DFT results

Task: estimate the DFT-r2SCAN result for AuUTe (space group Pnma).
Answer: energy of formation -0.78 eV/atom

Q: What does r2SCAN+rVV10 give for RbClO3 (space group R3m)?
A: The energy of formation is -0.88 eV/atom.
In experiments on it, the formation enthalpy is -402.9 kJ/mol, or -0.8352 eV/atom (298 K).

Task: estimate the DFT-r2SCAN result for BaSiB₂O₆ (space group P3₂).
Answer: energy of formation -2.90 eV/atom

Q: What does r2SCAN+rVV10 give for Ti₃C₂O₂ (space group P3̄m1)?
A: The energy of formation is -1.91 eV/atom.

Q: What does DFT-r2SCAN give for Rh₂IrPtAl₄ (space group P4/mmm)?
A: The energy of formation is -1.08 eV/atom.

Task: estimate the DFT-PBE result for Cs₄PtI₂ (space group Pbam).
Answer: energy of formation -0.91 eV/atom

Q: What does r2SCAN+rVV10 give for As₂TeS₂ (space group Cm)?
A: The energy of formation is -0.05 eV/atom.

Q: What does DFT-r2SCAN give for LiTiCu₂ (space group P4/nmm)?
A: The energy of formation is -0.04 eV/atom.

Q: What does DFT-PBE give for D022 Mn₃Ge?
A: The energy of formation is -0.11 eV/atom.

Q: What does DFT-r2SCAN give for LaCu₃Te₃ (space group R3̄)?
A: The energy of formation is -0.67 eV/atom.

Q: What does r2SCAN+rVV10 give for CrBrCl (space group Cm)?
A: The energy of formation is -1.21 eV/atom.

Q: What does DFT-r2SCAN give for Li2BeSi (space group F-43m)?
A: The energy of formation is -0.17 eV/atom.